DFT results

RuPtO4 [Cmmm], +2.4% biaxial strain in the (001) plane; DFT-HSE06 (remark: doubtful: the run may have ended in a false, metastable or unconverged electronic or spin state); lowest optical phonon at the zone centre (negative if imaginary): -1406 cm⁻¹